At the a mean-field microkinetic model on optB88-vdW//rev-vdW-DF2 (worse than guessing on published processes) level, thermal ALD of Rh on Rh(111) from Rh(C2H4)2(acac), then O2 (doses: 10 Pa for 2 s then 100 Pa for 10 s, with 5 s purges, acac: acetylacetonate) (remark: this model missed its lab check; depends on steps whose barriers are unknown; the model has no sink for the precursor's carbon, so any that stays limits growth; no growth of Rh, with solid RhO2 favoured; that may be false, as this functional puts deposition too far uphill) shows a net Rh deposition per ALD cycle at 100 °C of 0.10 atoms/nm².